First-principles data

r2SCAN meta-GGA gives BiAuO2 (bismuth gold oxide) (space group P212121) a net magnetic moment μ of 0.00 μ_B/atom.